Computed values

compound, space group, method, mean electron effective mass [m_e]
Ga2MnO8W, "Cmmm, #65", PBEsol, 0.52